At the PBEsol level, the (100) surface of MnFe2Pt8 (C2/m) (13.3 Å film) shows a DOS within ~0.2 eV of EF of 1.032 states/eV per atom, a spin polarisation of the electronic states near the Fermi level of -9.70 % and a highest spin moment of any atom of 3.650 Bohr magnetons.
At the HISS level, the (010) surface of Hf2RuSi2 (C2/m) (8.0 Å film) shows an E_vac − EF of 4.47 eV.
According to PBEsol, a slab model of the (101) surface of Ta2Al (thickness ~10 Å, B replacing the outermost Al atoms) has a ⟨dNN⟩ of 2.416 angstrom, a thickness excluding van der Waals radii of 8.028 angstrom and a substituent–host nearest-neighbor distance in the film of 2.256 angstrom.
According to r2SCAN, Rh3Cu4 (I4/mmm) has a DOS within ~0.2 eV of EF of 0.933 states/eV per atom.
At the HSE06 level, the Ge(Ga) defect in Zr2InGa2 (P4/mbm) (1-in-12 replacement) shows a DOS within ~0.4 eV of EF of 0.392 states/eV per atom.
At the PBEsol level, the (100) surface plane of Rh4Ni3Ge (I4/mmm) (9.5 Å slab) shows an E_vac − EF of 5.08 eV.
In experiments on MnAl (τ, P4/mmm), the ordered moment is 1.94 μB (for Mn). According to r2SCAN, τ-MnAl (P4/mmm) has a DOS within ~0.4 eV of EF of 0.522 states/eV per atom, a spin polarisation of the electronic states near the Fermi level of -40.74 % and a highest spin moment of any atom of 2.850 Bohr magnetons.
According to PBEsol, bismuth phosphide (P2/m) has a DOS within ~0.4 eV of EF of 0.273 states/eV per atom.
At the r2SCAN level, a neutral Mg vacancy in MgPd4Sb (C2/m) (36-atom cell) shows a DOS within ~0.4 eV of EF of 0.390 states/eV per atom.
According to HISS, SrAg2GaSi (I4mm) has a calculated energy gap of 0.00 eV.
According to HSE06, the K(Cs) defect (9-fold site) in Cs3HSe2O8 (C2/m) (1-in-6 replacement) (remark: doubtful: the cells may differ in a second way, such as a distortion that only some of them made, so their differences needn't come from the stated change) has an energy of substitution of 0.11 eV.
At the r²SCAN+rVV10 level, Sc4AgZn (P4/mmm) shows an atomic volume of 21.2 Å³ per atom.
According to SevenNet-0 (machine-learned potential), NaScBi2O6 (R3) has a G_VRH of 37.95 GPa, a Young's modulus (Voigt–Reuss–Hill average) of 99.11 GPa, a single-crystal elastic constant C11 of 152.4 GPa, a single-crystal elastic constant C12 of 73.20 GPa, a single-crystal elastic constant C13 of 56.89 GPa and a single-crystal elastic constant C33 of 106.0 GPa.
At the r²SCAN+SOC level, the (110) surface plane of Hf4MoPd3 (P4/mmm) (11.5 Å slab) (remark: doubtful: it includes the strain energy of another functional's geometry) shows a surface energy per unit area of 1.85 J m⁻².
According to vdW-DF2, a neutral Pt vacancy in Hf4FePt (P4/mcc) (24-atom cell, from the pure elements) (remark: doubtful: it includes the strain energy of another functional's geometry) has a ΔEf of 2.49 eV.
At the r2SCAN level, the (110) surface plane of SnGe2 (Imma) (film thickness: 6.0 Å, termination: H) shows a nucleus-to-nucleus film thickness excluding hydrogen atoms of 5.309 angstrom and a minimum pair distance r_min (H atoms omitted) of 2.432 angstrom.
At the PBEsol level, the (100) surface plane of Ti2NbAl5 (I4/mmm) (3.9 Å slab) shows a DOS within ~0.2 eV of EF of 1.378 states/eV per atom.
At the PBEsol level, the (101) surface plane of LaCo2As2 (I4/mmm) (11.2 Å slab) shows a ⟨dNN⟩ of 2.415 angstrom, a height difference between the highest and lowest nuclei in the film of 10.30 angstrom and a minimum nearest-neighbour distance of 2.211 angstrom.
At the BEEF-vdW level, the neutral Va(Pd) defect (site 3 of 5) in VPd14Ga (P4/mmm) (supercell size: 32 atoms) shows a DOS within ~0.4 eV of EF of 1.180 states/eV per atom, a spin polarisation of the electronic states near the Fermi level of 13.87 %, a net spin magnetic moment per cell of 1.779 Bohr magnetons and a highest spin moment of any atom of 1.072 Bohr magnetons.
According to HSE03, an atomically thin sheet of thiodithiazyl dichloride (P21) (1-layer slab) has a calculated energy gap of 2.35 eV.
At the HISS level, Al substituting for Zn in Mg3Zn2 (C2/m) (1 in 12) shows a DOS within ~0.4 eV of EF of 0.260 states/eV per atom.
According to r2SCAN, the (110) surface plane of RuPtNi2Al2 (P4mm) (3.9 Å slab) has a ⟨dNN⟩ of 2.450 angstrom, a height difference between the highest and lowest nuclei in the film of 2.380 angstrom and a minimum nearest-neighbour distance of 2.378 angstrom.
At the r2SCAN level, the (110) surface plane of VAgAl2 (P4/mmm) (5.8 Å slab) (remark: doubtful) shows a ⟨dNN⟩ of 2.711 angstrom, a height difference between the highest and lowest nuclei in the film of 4.224 angstrom and a minimum nearest-neighbour distance of 2.600 angstrom.
At the r2SCAN level, Ge substituting for Ga in Ga2Al4AsSb5 (Pmm2) (1 in 8) shows a calculated largest Eg near the Fermi energy of 0.534 eV and a calculated energy gap between occupied and unoccupied states of 0.000 eV.
According to PBEsol, Cd5SSe4 (I-4) has a lowest optical phonon frequency at Γ (imaginary shown as negative) of 46.72 cm⁻¹.
According to PBEsol, the (110) surface plane of TaOsSb (F-43m) (8.7 Å slab) has a surface energy per unit area of 2.17 J m⁻².
According to r2SCAN, half-Heusler HfRhAs (F-43m) has a calculated energy gap of 0.70 eV.
At the BLYP level, the (001) surface plane of SrLa5In6 (Immm) (8.3 Å slab) shows a calculated energy gap of 0.00 eV.
At the GAM level, the (010) surface of Ga3AlSeTe5 (Cm) (8.3 Å film) shows an electron affinity (EA) of 3.77 eV.
According to PBEsol, InGa2Sb3 (C2221) has an a of 7.847 angstrom, a b lattice parameter of 9.364 angstrom, a c-axis length of 7.882 angstrom, a mass density of 7.106 g/cm^3, a ⟨dNN⟩ of 2.837 angstrom and a minimum nearest-neighbour distance of 2.781 angstrom.
At the PBEsol level, the (100) surface plane of Ti5Zn2Al (I4/mmm) (9.9 Å slab) shows an E_vac − EF of 3.99 eV.
At the r²SCAN+SOC level, Y2Nb16C9 (C2/m) (close pair) (remark: doubtful: it includes the strain energy of another functional's geometry) shows an energy change ΔE on forming the pair from isolated defects of -0.127 eV.